Simulation summary

DFT-r2SCAN gives a Ga atom (bonded to 5 O; 3.56 Å from the defect) at an O vacancy holding one H (charge -1; as H on metal; the missing O was bonded to 4 Ga; nearest metals Ga at 1.4 Å, Ga at 1.8 Å, Ga at 2.3 Å, Ga at 2.5 Å and Ga at 3.3 Å) in amorphous In-Ga-O with In:Ga = 1:5 (remark: such values missed their lab check; a learned potential made the glass; it may ionize in a larger cell; metals trap two of the electrons, and in HSE06 such forms are almost never as stable as charge +1; the sign means little, as η is near 1) a quadrupole interaction constant C_Q of the ⁷¹Ga nucleus of -22.7 MHz and an electric-field-gradient (EFG) asymmetry η of 0.94.

LAK on r2SCAN geometries predicts that a Ga atom (bonded to 4 O; 3.76 Å from the defect) at interstitial H (charge -1; as H on metal; nearest metals Ga at 1.7 Å, Ga at 1.8 Å, Zn at 2.7 Å, Zn at 3.0 Å and Ga at 3.1 Å) in amorphous Ga-Zn-O with Ga:Zn = 2:1 (remark: such values missed their lab check; a learned potential made the glass; usually not the lowest form at this charge) has a quadrupole interaction constant C_Q of the ⁷¹Ga nucleus of -18.3 MHz.

HSE06 on r2SCAN geometries predicts that a Ga atom (bonded to 4 O; 2.69 Å from the defect) at an O vacancy holding one H (charge -1; as H on metal; the missing O was bonded to 2 Ga and 1 Zn; nearest metals Ga at 1.5 Å, Ga at 1.5 Å, Zn at 2.1 Å, Zn at 3.5 Å and Zn at 3.6 Å) in amorphous In-Ga-Zn oxide (In:Ga:Zn = 1:4:1) (remark: such values missed their lab check; a learned potential made the glass; metals trap two of the electrons, and in HSE06 such forms are almost never as stable as charge +1) has a quadrupole interaction constant C_Q of the ⁷¹Ga nucleus of 22.5 MHz.

DFT-r2SCAN gives a Ga atom (bonded to 4 O; 2.44 Å from the defect) at interstitial H (charge +1; as a hydroxyl; nearest metals Ga at 2.4 Å, Ga at 2.5 Å, Ga at 2.8 Å, Ga at 3.0 Å and Ga at 3.1 Å) in Ga2O3 (amorphous) (remark: such values missed their lab check; a learned potential made the glass; includes a lasting rearrangement of the glass) a quadrupole interaction constant C_Q of the ⁷¹Ga nucleus of -13.2 MHz and an electric-field-gradient (EFG) asymmetry η of 0.61.

HSE06 on r2SCAN geometries gives a Ga atom (bonded to 4 O at 1.83 to 1.89 Å) in amorphous Ga-Zn oxide (Ga:Zn = 5:1) (defect-free, quenched sample 4) (remark: such values missed their lab check; a learned potential made the glass) a quadrupole interaction constant C_Q of the ⁷¹Ga nucleus of 18.7 MHz.

DFT-r2SCAN predicts that a Ga atom (neighbours O at 1.87, 1.88, 1.91 and 1.98 Å; H at 1.80 Å; nearest metal In at 3.05 Å; 1.8 Å from the defect) at interstitial H (charge -1; as H on metal; nearest metals Ga at 1.8 Å, In at 2.1 Å, In at 2.4 Å, In at 3.3 Å and Ga at 3.5 Å) in amorphous In-Ga-O with In:Ga = 1:2 (remark: such values missed their lab check; a learned potential made the glass; usually not the lowest form at this charge; includes a lasting rearrangement of the glass) has a quadrupole interaction constant C_Q of the ⁷¹Ga nucleus of -15.5 MHz and an electric-field-gradient (EFG) asymmetry η of 0.71.